Computed values

| compound | method | remark | result |
|---|---|---|---|
| adsorbed NH2 + adsorbed O → adsorbed NH + adsorbed OH on Si-terminated tetragonal WSi2(112) | harmonic transition-state theory on optB88-vdW//rev-vdW-DF2 | the same calculation in rev-vdW-DF2 missed its lab check on barriers | log10 of the backward rate constant in site⁻¹ s⁻¹ at 300 °C and unit coverages 3.6 |
| AlH(CH3)2Br(ads) + TiBr3(ads) → Ti(CH3)Br3(ads) + AlH(CH3)Br(ads) on Al-terminated γ-TiAl(110) | harmonic transition-state theory on RPBE//rev-vdW-DF2 | may include the slab's own magnetism; the path may rise further; the barrier may be far too high, as the path may not begin at the reactant's lowest pose; only an estimate, as no saddle converged | log10 of the backward rate constant in site⁻¹ s⁻¹ at 300 °C and unit coverages 2.7 |
| reaction PtCl2(CO)2* + Si* → PtCl(CO)2* + SiCl* on Si-terminated PtSi(011) (axes b < a < c) | harmonic transition-state theory on rev-vdW-DF2 | this method missed its lab check on barriers; a bond is so stretched that an adsorbate may be little more than its pieces; the saddle has no imaginary mode on a rigid slab | log10 of the backward rate constant in site⁻¹ s⁻¹ at 300 °C and unit coverages 2.3 |
| SiF3N(CH3)2(ads) → N(CH3)2(ads) + SiF3(ads) on CoSi2(111) with Si termination | harmonic transition-state theory on RPBE//rev-vdW-DF2 | only an estimate, as no saddle converged | log10 of the backward rate constant in site⁻¹ s⁻¹ at 300 °C and unit coverages -4.3; log10 of the reactive sticking probability at 300 °C -22.5 |